DFT results

CaZn4Se4S in Imm2, no. 44 | DFT-HSE06 | enthalpy of formation: -1.06 eV atom⁻¹